Simulation summary

| formula | symmetry | functional | formation energy [eV/atom] |
|---|---|---|---|
| Fe4CoPd3 | P4/mmm | PET-OMat-S (machine-learned potential) | -0.04 |
| La2Co2Ge | R-3m | RPA@r2SCAN | -0.18 |